| Formula | Case | Functional | Remark | Molecular adsorption energy (negative if bound) [eV] |
|---|---|---|---|---|
| amorphous SiO2 with 4.1 OH per nm² | (1,3-cyclohexadiene)(p-cymene)ruthenium adsorbed on a full inhibitor layer of bis(dimethylamino)dimethylsilane (bound by SiMe2(NMe2)2 + H* → SiC4H12N* + C2H7N; 2.1 per nm²), 1.45 nm² cell | HSE06-D3(BJ)//r2SCAN+rVV10 | not checked against measurements; one patch of a glass that a learned potential made; the slab has a lower form | -0.85 |